uncovered TiN(100) vs. amorphous Si₃N₄ functionalized with NH₂ at 4.3/nm² and NH at 4.3/nm², initial uptake of bis(ethylcyclopentadienyl)ruthenium after the inhibitor acetic acid (100 Pa; a layer with a one-molecule gap in each cell wherever it stays), precursor at 10 Pa | transition-state theory on optB88-vdW//r2SCAN+rVV10 (no better than guessing on published processes) (remark: r2SCAN+rVV10 missed its lab check on sticking probabilities; first steps on ideal surfaces, not a film's selectivity; one patch of a glass that a learned potential made; the slab has a lower form; this approach missed its lab check on selectivity; uptake on Si3N4 is rough; uptake on TiN(100) is rough) | log10 of the uptake rate on TiN(100) over that on Si3N4 (250 °C): 15.6 | log10 of the uptake rate on TiN(100) over that on Si3N4 (350 °C): 13.2